Simulation summary

Formula	Case	Theory	Remark	Result
a-SiO<sub>2</sub> with a surface OH coverage of 4.1 per nm²	bis(cyclopentadienyl)cobalt adsorbed on a full inhibitor layer of (dimethylamino)trimethylsilane (bound by SiMe3(NMe2) + H* → SiC3H9* + C2H7N; 2.8 per nm²), cell footprint 1.45 nm², gas pressure set to 10 Pa	transition-state theory on rev-vdW-DF2//r2SCAN+rVV10	not checked against measurements; one patch of a glass that a learned potential made; the slab has a lower form; with estimated vibrations	log10 of the equilibrium fractional coverage by the intact molecule, ignoring reactions (250 °C) -8.7
amorphous Si<sub>3</sub>N<sub>4</sub> surface with 4.3 NH<sub>2</sub> nm⁻² and 4.3 NH nm⁻²	MoO2Cl2 adsorbed on a full inhibitor layer of 1,2,4-triazole (bound by triazole + NH2* → C2H2N3* + NH3; 3.4 per nm²), less one molecule per cell,, cell footprint 1.16 nm², gas pressure set to 10 Pa	transition-state theory on ωB97M-V//r2SCAN+rVV10	not checked against measurements; one patch of a glass that a learned potential made; the slab has a lower form; with estimated vibrations	log10 of the equilibrium fractional coverage by the intact molecule, ignoring reactions (400 °C) -2.1
clean tungsten (110) surface	Mo(CO)6 adsorbed on a full inhibitor layer of 1,2,4-triazole (bound by triazole → C2H3N3*; 2.7 per nm²), less one molecule per cell,, cell footprint 1.48 nm², gas pressure set to 10 Pa	transition-state theory on rev-vdW-DF2//r2SCAN+rVV10	not checked against measurements; with estimated vibrations	log10 of the equilibrium fractional coverage by the intact molecule, ignoring reactions (250 °C) 0.0
bare Ru(0001)	RuO4 adsorbed on a full inhibitor layer of trimethoxy(propyl)silane (bound by Si(nPr)(OMe)3 → SiC6H15O3* + ½ H2; 1.9 per nm²), 1.57 nm² cell, gas at 10 Pa	transition-state theory on optB88-vdW//r2SCAN+rVV10	not checked against measurements; its electronic state is in doubt; with estimated vibrations	log10 of the equilibrium fractional coverage by the intact molecule, ignoring reactions (250 °C) 0.0